crystal, space group, system, method, density of states within about 0.2 eV of the Fermi level [states/eV per atom]
PdPb2, I4/mcm, "(100) surface, 17.2 Å film", SG4, 0.537